DFT results

LDA run on CoMn3 in #194, (0001) surface, film 5.8 angstroms in thickness (remark: doubtful) finished: work function = 5.0 eV
HSE06 run on BiHgBaRb in #216, (110) surface, film 11.9 angstroms in thickness finished: ionization energy = 3.0 eV
r2SCAN+SOC run on Sn2Au3Ge2 in #12 (remark: doubtful: it includes the strain energy of another functional's geometry) finished: formation energy = 0.0 eV per atom
LDA run on Cu3Sn in P63/mmc, (11-20) surface, 11.0 Å film finished: work function = 4.7 eV